Simulation summary

a Si dangling bond (backed by three C) near the interface of SiO2 on the polar faces of 4H-SiC, 0.8 Å into the 4H-SiC from interface 1, the Si face, (0001), of 4H-SiC against SiO2
functional: DFT-HSE06
remark: one site in one model; this method failed its lab check
thermodynamic transition level ε(+1/0) relative to the 4H-SiC valence band maximum: 1.72 eV
ε(+1/0) relative to the conduction band minimum of 4H-SiC, measured downward: 1.41 eV
defect level (+1/0) above E_V of a-SiO2: 3.90 eV
E_C − E_t (+1/0, a-SiO2): 3.58 eV
thermodynamic transition level ε(0/-1) relative to the 4H-SiC valence band maximum: 3.05 eV
ε(0/-1) relative to the conduction band minimum of 4H-SiC, measured downward: 0.08 eV